Formula  Case  Functional  Remark  Result
MFM capacitor at 0 V (ferroelectric: Pca21 HfO2 (001), both electrodes: Co-terminated CoSi2 (001))  thickness = 8 cation planes, misfit strain applied to the fluorite-type CoSi2 electrodes, abrupt interfaces and a single domain assumed, polarization w.r.t. nonpolar cubic fluorite  PBEsol with a finer k-mesh on r²SCAN+rVV10 geometries  the same calculation in HSE06 missed its lab check; the electrode is strained by up to 5.6%  conduction-band offset from the electrode Fermi level (P away from the interface) 1.70 eV; electron SBH at the interface on the head side of the polarization vector 2.81 eV; φ_Bp at the interface where P points from the electrode into the film 2.75 eV; hole SBH at the interface on the head side of the polarization vector 1.64 eV
α-quartz SiO2(0001) slab at a geminal hydroxyl coverage of 9.7 OH/nm²  etch step (*O)SiF3 + NH3(g) → *OH + SiF3(NH2)(g) (NH3 breaking the last Si-O back bond; once the site has reacted with 1 HF), 1.44 nm² surface cell  r²SCAN+rVV10  this method missed its lab check on barriers; a better way to the gas may need less; a higher saddle may lie on the way  overall activation barrier including desorption (largest uphill energy difference from any state to a later one) 1.71 eV